* zinc-blende beryllium selenide (No. 216), point defect Vac(Be): r²SCAN with HSE06 band edges (remark: further charges may be stable) transition level ε(−1/−2) measured from the VBM 1.73 eV, transition level ε(−1/−2) measured down from the CBM 1.76 eV
* HgZnSe₂ (No. 33), point defect Li(Hg): DFT-HSE06 transition level ε(0/−1) measured from the VBM 0.05 eV, transition level ε(0/−1) measured down from the CBM 1.02 eV
* Ca₅ZnO₆ (No. 12), point defect Li(Zn): r²SCAN with HSE06 band edges (remark: further charges may be stable) transition level ε(0/−1) measured from the VBM 0.84 eV, transition level ε(0/−1) measured down from the CBM 4.30 eV
* kesterite-type copper zinc tin sulphide, point defect F(S): r²SCAN with HSE06 band edges (remark: further charges may be stable) transition level ε(+1/−1) measured from the VBM 0.82 eV, transition level ε(+1/−1) measured down from the CBM 0.48 eV
* Zn4Se3S (R3m), S vacancy: DD-RSH-CAM transition level ε(+2/0) measured from the VBM 1.72 eV, transition level ε(+2/0) measured down from the CBM 1.37 eV, transition level ε(0/−2) measured from the VBM 2.85 eV, transition level ε(0/−2) measured down from the CBM 0.24 eV
* α-Al2O3 (R-3c), C on O's site next to Zr on Al's site: DFT-r2SCAN transition level ε(+3/+2) measured from the VBM 1.48 eV, transition level ε(+2/+1) measured from the VBM 1.75 eV, transition level ε(+1/0) measured from the VBM 1.99 eV, transition level ε(0/−1) measured from the VBM 3.84 eV
* NaSmSe₂ (No. 166), point defect Mg(Na): r²SCAN+rVV10 with HSE06 band edges (remark: 4f levels left out) transition level ε(+1/0) measured from the VBM 2.50 eV, transition level ε(+1/0) measured down from the CBM 0.04 eV
* 4H-carborundum, point defect Mo(Si), at (0, 0, 0), Wyckoff 2a: DFT-HSE06 transition level ε(+2/+1) measured from the VBM 0.57 eV, transition level ε(+2/+1) measured down from the CBM 2.58 eV, transition level ε(+1/0) measured from the VBM 1.20 eV, transition level ε(+1/0) measured down from the CBM 1.94 eV